Simulation summary

## Pb$_{5}$SnO$_{6}$, 2D slab
DFT (r2SCAN) results
reciprocal of the direction-averaged inverse hole effective mass: 6.552 m₀

## GeSi3O8 (P3)
DFT-PBEsol results
reciprocal of the direction-averaged inverse hole effective mass: 1.774 m₀